Calculated properties

| compound | symmetry | system | method | remark | relative energy ΔE with respect to the most favorable terrace site [eV] |
|---|---|---|---|---|---|
| Co | Fm-3m | adsorbed atomic C on the (111) surface, unreconstructed, with the B step (close-packed, with a triangular microfacet), on the vicinal (332) surface with terraces 11.3 Å wide, one C per 7.3 Å of step, with C at the step, bonded to 1 Co of the step's foot, 2 Co of the terrace and 2 Co of the step's edge | DFT (PBEsol) | not checked against measurements | -0.42 |
| cubic copper | Fm3̄m | adsorbed B* on the (111) facet, B at the terrace center, 4-fold coordinated to terrace Cu, on the unreconstructed stepped (557) surface with 12.4 Å wide terraces and A steps (close-packed, square microfacet), 1 B per 7.6 Å of step length | DFT (PBEsol) | not checked against measurements | 0.00 |
| Ru | P63/mmc | adsorbed atomic I on the (0001) surface, unreconstructed, with the A step (close-packed, with a square microfacet), on the vicinal (01-19) surface with terraces 10.5 Å wide on average, between A and B steps in turn, one I per 8.1 Å of step, with I at the step, bonded to 2 Ru of the step's edge, 2 Ru of the step's foot and 1 Ru of the terrace | RPBE on rescaled PBEsol geometries | not checked against measurements | -0.02 |